First-principles data

## V4MnRu in P4/mmm
MACE-MPA-0 (machine-learned potential) results
bulk modulus: 252 GPa

## AgAlGeS4 in I-4, +2% uniaxial strain along [001]
vdW-DF-C09 results
m_h* (harmonic average over directions): 1.300 mₑ